ordered Hf0.5Ti1.5Zr2N [Fmmm] was studied in r2SCAN+SOC, where its volume equals 16.9 Å³ per atom.